formula, system, method, remark, transition level above valence band of Ge (0/-1) [eV]
B_Ge at a Ge dangling-bond site backed by three Ge atoms near the Ge(001)/Al2O3 interface, "0.5 Å into the Ge from interface 2, the lower (001) face of Ge against Al2O3", HISS, one site in one model; the same calculation in HSE06 missed its lab check, 0.65